Simulation summary

FeV2Se4 (Cm) / r2SCAN meta-GGA / mean spins with what they induce (Fe) 4.01 μB
NpLiNa2Cl8 (P2/m, No. 10) / r2SCAN+rVV10 shifted to the HSE06 gap / refractive index at long wavelengths 1.93 / electronic permittivity 3.72 / refractive index at 589 nm 1.79 / birefringence at long wavelengths 0.132 / birefringence at 589 nm 0.213 / onset of direct absorption at 1 per μm 1.45 eV
MnHg3Te4 (P-43m, No. 215) / r2SCAN+rVV10 / field gradient Vzz (Mn) 0.055 ×10²¹ V/m² / field gradient's asymmetry (Mn) 0.00 / quadrupole coupling size (Mn) 0.438 MHz / highest NQR line (Mn) 0.131 MHz / field gradient Vzz (Te) -14.5 ×10²¹ V/m² / field gradient's asymmetry (Te) 0.01
RhSrC2 (P41, No. 76) / r2SCAN meta-GGA / energy of formation -0.1 eV per atom
GaNi9Ta2 (P4/mmm, No. 123) / r2SCAN meta-GGA / interband ε2 (0.5 eV) 22 / interband ε2 (0.75 eV) 28 / interband ε2 (1 eV) 42 / interband ε2 (1.25 eV) 49 / interband ε2 (1.5 eV) 60 / interband ε2 (2 eV) 34
Ca3RhCu (Pmmn) / r2SCAN meta-GGA / interband ε2 (3 eV) 7.9 / interband ε2 (5 eV) 3.0
HfNiTe (Cmcm, No. 63) / r2SCAN+rVV10 / mean Bader basin volume (Ni) 14.5 Å³ / mean Bader basin volume (Hf) 14.1 Å³ / mean Bader basin volume (Te) 34.6 Å³
K4Ni(N3)6·2H2O (P-1) / r2SCAN meta-GGA / shear modulus 6.8 GPa / Young's modulus 18.7 GPa / Poisson ratio 0.37 / density 2.14 g/cm³ / hydrostatic bulk modulus 22.2 GPa / universal anisotropy index 6.3